Computed values

We ran r2SCAN on HfB2 on AlN(0001) and found that its interface energy is 2.53 J m⁻².
We ran r2SCAN on 4H-SiC(000-1) covered by MoIr3 and found that its interface energy is 0.64 J m⁻².
We ran r2SCAN on Si(001) covered by IrSi, with Sn segregation and found that its interface energy is 1.25 J m⁻².
We ran r2SCAN on NiAs on c-BN(110) and found that its interface energy is 3.66 J m⁻².
When 3C-SiC(110) covered by CaAg is calculated with r2SCAN, the interface energy is 1.61 J m⁻².
We ran r2SCAN on O-terminated diamond(111) covered by MoAl5 and found that its interface energy is -5.26 J m⁻².
When GaN(10-10) covered by NiP3 is calculated with r2SCAN, the interface energy is 1.52 J m⁻².
We ran r2SCAN on CdS(0001) covered by Ta2B and found that its interface energy is 0.72 J m⁻².
When Si(111) covered by ZrMo2 is calculated with r2SCAN, the interface energy is -0.12 J m⁻².
When TaGe2 on ZnSe(001) is calculated with r2SCAN, the interface energy is 0.96 J m⁻².
We ran r2SCAN on c-BN(110) covered by La3In and found that its interface energy is 2.58 J m⁻².
We ran r2SCAN on Si(111) covered by CoSi, with Te segregation and found that its interface energy is 1.77 J m⁻².
When AlGaN2(10-10) covered by Sc3In is calculated with r2SCAN, the interface energy is -1.69 J m⁻².
We ran r2SCAN on GaN(0001) covered by PdGa5 and found that its interface energy is 0.99 J m⁻².
We ran r2SCAN on Ga2AsSb(001) covered by Mo5Si3 and found that its interface energy is 1.66 J m⁻².
We ran r2SCAN on AlGaAs2(110) covered by NbRh3 and found that its interface energy is 0.33 J m⁻².